According to TASK, interstitial-type H defect near the boundary of non-crystalline HfO₂ on non-crystalline SiO₂ (3.8 Å deep in the amorphous HfO₂ measured from interface #1, number of bonds: 1 to O for charge +1 e, 3 to Hf for charge -1 e) (remark: one site in one model; a metastable level in HSE06; the same calculation in HSE06 missed its lab check) has a (0/-1) charge transition level above the VBM of amorphous HfO₂ of 1.12 eV.